{"formula": "N at the coincidence interface of Ru(0001) with Ti(0001)", "case": "most stable site, one solute atom per 1.01 nm², matched at 16:13 surface cells, rotated by 13.9°, Ti strained by 2.2% and 2.2%", "xc": "r²SCAN", "remark": "an idealized interface, with no sites tried inside the Ti", "nearest Ti neighbour distance from the N solute [Å]": 1.90, "nearest Ru neighbour distance from the N solute [Å]": 2.22, "site volume of the N solute from Voronoi tessellation [Å^3]": 10.2}
{"formula": "interstitial N at the coincidence interface of B20 CoSi(001) with Ti(0001)", "case": "most stable site, one solute atom per 1.15 nm², matched at 6:15 surface cells, rotated by 0°, Ti strained by 3.4% and -0.5%", "xc": "r²SCAN", "remark": "an idealized interface, with no sites tried inside the Ti; the partner has distorted; the host has moments that may be an artifact; the interface was relaxed in a higher electronic state", "nearest Ti neighbour distance from the N solute [Å]": 1.95, "nearest Co neighbour distance from the N solute [Å]": 2.02, "site volume of the N solute from Voronoi tessellation [Å^3]": 9.1}